DFT results

When an O atom (bonded to 2 Ga and 1 Zn; 2.25 Å from the defect) at interstitial H (charge +1; as a hydroxyl; nearest metals Ga at 2.4 Å, Zn at 2.6 Å, In at 3.0 Å, Ga at 3.1 Å and Zn at 3.3 Å) in amorphous In-Ga-Zn-O (In:Ga:Zn = 1:3:2) is calculated with r²SCAN (remark: such values missed their lab check; a learned potential made the glass), the quadrupole coupling C_Q of ¹⁷O is 5.66 MHz and the field-gradient asymmetry η is 0.39. When O at an interstitial site in a-Ga2O3 is calculated with r²SCAN (remark: a learned potential made the glass; not checked against measurements; a lower hop is often missed), the standard deviation over sites of the lowest single-hop barrier (charge -2, the spare oxide ion moves on) is 0.41 eV. We ran HSE06 on Cd on Ga's site next to Mn on Ga's site in wurtzite GaN (P63mc) (in its lowest form at each charge) (remark: not checked against measurements) and found that its change in formation energy at a hydrostatic volume change of -1.5% (charge -1, Fermi level at the valence band top) is 183 meV, its change in formation energy at a hydrostatic volume change of +1.5% (charge -1, Fermi level at the valence band top) is -180 meV, its change in formation energy at -2% biaxial strain in the (001) plane (charge -1, Fermi level at the valence band top) is 334 meV, its change in formation energy at +2% biaxial strain in the (001) plane (charge -1, Fermi level at the valence band top) is -551 meV, its change in formation energy at -1% strain under uniaxial stress along [100] in the most favourable orientation (charge -1, Fermi level at the valence band top) is 14 meV and its change in formation energy at +1% strain under uniaxial stress along [100] in the most favourable orientation (charge -1, Fermi level at the valence band top) is -120 meV. We ran HSE06 on r2SCAN geometries on an O atom (bonded to 1 Ga and 3 Zn at 1.84 to 2.09 Å) (the higher in coupling of 2 such) in non-crystalline Ga-Zn oxide of metal composition Ga:Zn = 1:2 (defect-free, quenched sample 5) (remark: such values missed their lab check; a learned potential made the glass) and found that its quadrupole coupling C_Q of ¹⁷O is -2.80 MHz. When 2H-WSe2 (space group P63/mmc) with Re replacing 2% of the W atoms (3.2×10²⁰ cm⁻³) (bulk layered crystal, periodic array of neutral dopants, at the undoped r2SCAN+rVV10 lattice, site symmetry mm2, no spin-orbit coupling) is calculated with r2SCAN on r2SCAN+rVV10 geometries (remark: not checked against measurements; another form is close in energy, and other methods may prefer it), the shift on doping of the lowest level into which the conduction band edge splits (majority spin) is -0.365 eV, the spectral weight of the lowest level into which the conduction band edge splits (majority spin) is 13 %, the shift on doping of the second-lowest level into which the conduction band edge splits (majority spin) is 0.011 eV, the spectral weight of the second-lowest level into which the conduction band edge splits (majority spin) is 64 %, the shift on doping of the third-lowest level into which the conduction band edge splits (majority spin) is 0.072 eV and the spectral weight of the third-lowest level into which the conduction band edge splits (majority spin) is 17 %. We ran HISS on a beryllium-on-zirconium substitution (Be(Zr)) in monoclinic ZrO2 (P21/c) (net spin 0 μB at charge 0 and 1 μB at charge -1, in a metastable form at charge -1) (remark: it has rearranged away from the named sites; the same atoms are lower as another defect; a lower electronic state was found; one charge is never the lowest (negative U); such values missed their lab check) and found that its relaxation energy (charge 0, from the geometry of charge -1) is 3.84 eV. We ran r2SCAN-D4//ωB97X-D3(BJ) on the gas-phase ion-pair formation e⁻ + NbF4(NEtMe) → NbF3(NEtMe)⁺ + F⁻ + e⁻ (remark: not checked against measurements) and found that its thermochemical threshold energy at 0 K is 8.81 eV. We ran LDA on ZrSSe on GaSe with the Se plane at the interface (Se-Zr-S upward), AbbA BaC stacking (sites lettered from the bottom, anions in capitals, strained to a common lattice) (remark: not checked against measurements) and found that its interlayer spacing between the facing atomic planes is 3.074 Å, its electrostatic potential step (vacuum above minus below) is 6.3 mV, its interlayer shear mode of rigid layers is 12.0 cm-1 and its interlayer breathing mode of rigid layers is 31.0 cm-1. We ran rev-vdW-DF2 on Ga on Sn's site beside a vacancy of S in free-standing monolayer 1T-SnS2 (remark: a lower bound, as the guest's own compounds aren't counted; not checked against measurements) and found that its formation energy when neutral (Sn-rich, with Ga from solid Ga) is 0.61 eV and its formation energy when neutral (S-rich, with Ga from solid Ga) is 0.05 eV. We ran HISS on hydrogen interstitial defect in a-Sn-Zn-O, Sn/Zn = 1/1 (155-atom sample no. 1) (remark: a learned potential made the glass; the activation energy is too high, to judge by measurements on In-Ga-Zn oxides) and found that its long-range migration barrier from the deepest site (charge +1) is 1.57 eV. We ran r²SCAN on Be on In's site next to N on P's site in zinc-blende InP (F-43m) (charge +2, Cs symmetry, local vibrational mode: the 5th highest of 9 found about its light atoms) and found that its share of the mode's kinetic energy (on a P 2.16 Å from the defect's Be, the higher in share of 2 such) is 0.24, its share of the mode's kinetic energy (on a P 2.16 Å from the defect's Be, the lower in share of 2 such) is 0.23, its share of the mode's kinetic energy (on the defect's N) is 0.16, its share of the mode's kinetic energy (on a P 1.62 Å from the defect's N) is 0.15, its share of the mode's kinetic energy (on a nearby P) is 0.04 and its share of the mode's kinetic energy (on the defect's Be) is 0.04. We ran transition-state theory with Eckart tunneling on ωB97M-V//ωB97X-D3(BJ) on the homogeneous gas reaction in which SnH3(CH3) and SiH4 swap ligands to yield SnH4 and SiH3CH3 (remark: not checked against measurements) and found that its log10 of the reaction probability per collision (100 °C, high-pressure limit) is -42.1, its log10 of the reaction probability per collision (200 °C, high-pressure limit) is -34.0, its log10 of the reaction probability per collision (300 °C, high-pressure limit) is -28.7 and its log10 of the reaction probability per collision (400 °C, high-pressure limit) is -25.0. We ran PBEsol ΔSCF on r2SCAN+rVV10 geometries on a Cl atom (in Cl3Si; bonded to Si; one of 3 alike) of the adsorbed product of the step Si-H* + SiCl4 → Si-SiCl3* + HCl on (2×1)-reconstructed Si0.5Ge0.5(100) with each dimer atom capped by a single H (coverage 0.82 per nm²) (remark: not checked against measurements; one random arrangement of the alloy; the product may have lower forms) and found that its core-level Cl 2p3/2 binding-energy shift (relative to Cl bonded to Si in gaseous SiCl4) is -2.35 eV. When the gas-phase abstraction Pt(CH3)2(cod) + Br → Pt(cyclo[CH2CH2CHCHCH2CHCHCH])(CH3)2 + HBr (cod: 1,5-cyclooctadiene) is calculated with ωB97X-D3(BJ), the C-H distance (reacting bond in the first reactant) is 1.11 Å, the C-H Mayer bond order (reacting bond in the first reactant) is 0.94, the Hirshfeld charge on the Pt in the first reactant is 0.36 e and the Hirshfeld charge on the C at the reaction site in the first reactant is -0.07 e. We ran r2SCAN + T-matrix and Boltzmann transport on a palladium-on-zinc substitution (Pd(Zn)) in B4 ZnO (charge +1, 3 unpaired electrons, no free-carrier scattering, 1e20 defects/cm³) (remark: this method missed its lab check on dopants that give free carriers; the defect's scattering is probably a little low; leaves out scattering by the defect's spin or reorientation) and found that its mean phonon-defect scattering rate from the force-constant change alone (1.5 THz) is 2.7 ns⁻¹, its mean phonon-defect scattering rate from the force-constant change alone (2 THz) is 19 ns⁻¹, its mean phonon-defect scattering rate from the force-constant change alone (3 THz) is 39 ns⁻¹ and its mean phonon-defect scattering rate from the force-constant change alone (4 THz) is 33 ns⁻¹. We ran optB88-vdW//rev-vdW-DF2 on the reaction of adsorbed Ti(CH3)Cl3 with adsorbed SiI3 to adsorbed Ti(CH3)Cl2 and adsorbed SiClI3 on Si-terminated C49-TiSi2(021) (axes a < c < b) (remark: this method puts whole depositions too far uphill; an adsorbed state has a lower form, perhaps behind a barrier; the surface itself rearranges; an adsorbate has partly split) and found that its reaction energy (each species adsorbed separately) is 0.20 eV. We ran r²SCAN on an O atom (bonded to 2 In and 2 Zn; 2.78 Å from the defect) at an O vacancy with one H 4.0 Å away (charge -1; as H on metal; the missing O was bonded to 2 In and 2 Zn; the metals nearest to the vacant site are In at 1.3 Å, In at 1.7 Å, In at 2.8 Å, Zn at 3.8 Å and Ga at 3.8 Å) in amorphous In-Ga-Zn-O (In:Ga:Zn = 3:1:2) (remark: not checked against measurements; a learned potential made the glass; metals trap two of the electrons, and in HSE06 such forms are almost never as stable as charge +1; without the cell's charged background, about 0.2 eV higher per unit of positive charge; with the core hole its sign may differ) and found that its initial-state O 1s binding-energy shift (relative to its element's mean in the defect-free film) is -0.09 eV and its initial-state O 1s binding-energy shift (relative to the same atom without the defect) is 0.04 eV. When diffusion of the interstitial H along the Σ5 (210)[001] symmetric tilt grain boundary in fluorite NiSi2 is calculated with r²SCAN (remark: not checked against measurements), the segregation energy from the same defect in bulk NiSi2 (negative if bound) is -1.38 eV. We ran PBEsol on the band of the O-H stretch of hydrogen-bonded OH2 bonded to Y (one mode per cell) at the reacting site before the step Y-O-H* + HfCl4 → Y-O-HfCl3* + HCl (earlier: YCp3 binds at O-H and loses Cp as CpH, then H2O replaces the grafted group's Cp with OH, releasing CpH (twice)) on (101)-oriented alpha-cristobalite SiO2 with 4.9 Q3 Si-OH surface sites per nm² (1.6 nm² cell) (remark: not checked against measurements; one OH had gained or lost an atom beforehand, which the equation doesn't show) and found that its infrared intensity (per cell, field normal to the surface) is 160 km/mol. We ran optB88-vdW//rev-vdW-DF2 on Rh(acac)(cod) adsorbed on Rh(111) precovered with 15.9 Zn per nm² (1.57 nm² cell, acac: acetylacetonate, cod: 1,5-cyclooctadiene) (remark: the same calculation in rev-vdW-DF2 missed its lab check on clean surfaces; it binds differently on the clean surface) and found that its change in adsorption energy from the clean surface (positive if weaker) is 1.66 eV. We ran PBEsol on r2SCAN geometries on a gold-on-titanium substitution (Au(Ti)) in TiB2 (P6/mmm) (remark: not checked against measurements; may not be converged with the cell's size) and found that its solution energy (against bulk Au and bulk Ti) is 7.50 eV. We ran r²SCAN on an In atom (neighbours O at 2.07, 2.09, 2.15, 2.20 and 2.21 Å; nearest metal In at 3.28 Å) in non-crystalline In-Ga oxide of metal composition In:Ga = 3:1 (defect-free, quenched sample 5) (remark: not checked against measurements; a learned potential made the glass) and found that its initial-state In 1s binding-energy shift (relative to its element's mean in the defect-free film) is 0.30 eV. We ran HISS on Ga on Hf's site near the interface of amorphous HfO2 on amorphous InGaZn4O7 (0.4 Å into the amorphous HfO2 from interface 2, at a site bonded to 7 O, Fermi level at the VBM of amorphous InGaZn4O7, against α-Ga and hcp Hf) (remark: one site in one model; a hybrid's energy for a metal is a doubtful reference; not checked against measurements) and found that its formation energy (charge +1) is 5.54 eV, its formation energy (charge 0) is 8.04 eV and its formation energy (charge -1) is 9.64 eV. When the reaction Si2H6* → SiH3SiH2* + H* on Si-terminated IrSi(011) (axes b < a < c) precovered with 4.4 PF3 per nm² (1.57 nm² cell) is calculated with optB88-vdW//rev-vdW-DF2 (remark: the same calculation in rev-vdW-DF2 missed its lab check on clean surfaces' barriers; the surface itself rearranges; a bond is so stretched that an adsorbate may be little more than its pieces; the saddle has no imaginary mode on a rigid slab), the reverse activation barrier from the separately adsorbed products is 0.55 eV. We ran HSE06 on an O vacancy with added H near the SiO2/Si(001) interface (model 3) (0.3 Å into the Si from interface 1) (remark: one site in one model) and found that its net spin moment (charge state 0) is 1 μB, its length of the H atom's shortest bond, to Si (charge state 0) is 1.489 Å, its intrinsic atomic orbital (IAO) charge of the H atom (charge state 0) is -0.11 e and its largest Hirshfeld spin of one atom, on Si (charge state 0) is 0.48 μB. We ran B3LYP-D4/C-PCM on the first intermediate in the aqueous cleavage of the Si-N bond of Si(OSi(OH)3)(OH)2-NHSiH3 (a cluster model of nitride with silica on it) by F⁻ with NH4⁺ (3 further explicit waters, etchant at 1 mol/L, its parts already together, associative path; at this point: adduct) and found that its Si-N distance (bond to the leaving group) is 1.733 Å, its Si-F distance (new bond) is 1.752 Å and its angle between the new bond and the bond to the leaving group is 91 degrees. We ran HSE06 on r2SCAN geometries on an In atom (bonded to 6 O at 2.10 to 2.33 Å) in amorphous In-Ga-Zn-O (In:Ga:Zn = 5:1:3) (defect-free, quenched sample 6) (remark: such values missed their lab check, which had only other elements; a learned potential made the glass) and found that its quadrupole coupling C_Q of ¹¹⁵In is 169 MHz. When oxygen vacancy (V_O) close to the interface between amorphous La2O3 and amorphous SiO2 (3.3 Å into the amorphous SiO2 from interface 1, at a site bonded to 2 Si) is calculated with HSE06 (remark: one site in one model; a metastable level; this method missed its lab check), the transition level above valence band of amorphous SiO2 (+1/0) is 2.29 eV, the transition level below conduction band of amorphous SiO2 (+1/0) is 5.18 eV, the transition level above valence band of amorphous La2O3 (0/-1) is 4.26 eV, the transition level below conduction band of amorphous La2O3 (0/-1) is 0.47 eV, the transition level above valence band of amorphous SiO2 (0/-1) is 6.28 eV and the transition level below conduction band of amorphous SiO2 (0/-1) is 1.20 eV. We ran HSE06 on r2SCAN geometries on an In atom (neighbours O at 2.11, 2.11, 2.17 and 2.22 Å; H at 1.77 Å; nearest metal Zn at 3.18 Å; 1.77 Å from the defect) at an O vacancy holding one H (charge -1; as H on metal; the missing O was bonded to 3 In; nearest metals In at 1.9 Å, In at 2.0 Å, In at 3.4 Å, In at 3.5 Å and Zn at 3.5 Å) in non-crystalline In-Zn oxide of metal composition In:Zn = 5:1 (remark: such values missed their lab check, which had only other elements; a learned potential made the glass; it may ionize in a larger cell; metals trap two of the electrons, and in HSE06 such forms are almost never as stable as charge +1) and found that its quadrupole coupling C_Q of ¹¹⁵In is -177 MHz and its field-gradient asymmetry η is 0.67. We ran r²SCAN on Bi on Si's site next to interstitial F in diamond cubic Si (Fd-3m) (net spin 0 μB at charge +2 and 1 μB at charge +1) (remark: one charge is never the lowest (negative U); the pair isn't bound at some charges; from an extrapolated curve; such values missed their lab check) and found that its relaxation energy (charge +1, from the geometry of charge +2) is 0.06 eV and its Huang Rhys factor (charge +1, from the geometry of charge +2) is 4.8. We ran r2SCAN+rVV10 on the reaction NH3(g) + C2H5* → NH2* + C2H6(g) (exchange with a surface group; the molecule's H atom bonds to the surface group's C atom, and the rest of the molecule stays on the surface) at a surface In atom on otherwise unpassivated InN(10-10) surface (a neighbouring N bears H, 1.61 nm² cell) (remark: not checked against measurements) and found that its adsorption energy before reaction (negative if bound) is -1.50 eV, its reaction energy (from the separated reactants to the separated products) is -0.62 eV and its reaction energy (from the separated reactants to the adsorbed products, before desorption) is -0.34 eV. We ran r²SCAN on AlP (F-43m) with Se on 3.12% of the P sites (7.6×10²⁰ cm⁻³) (periodic array of neutral dopants, at the undoped r2SCAN lattice, no spin-orbit coupling) (remark: not checked against measurements) and found that its shift of the valence band edge on doping (aligned at the host's cores) is -0.058 eV, its spectral weight kept by the valence band edge is 99 %, its share of the valence band edge on Se is 1.3 %, its shift of the conduction band edge on doping (aligned at the host's cores) is -0.045 eV, its spectral weight kept by the conduction band edge is 99 % and its share of the conduction band edge on Se is 2.0 %.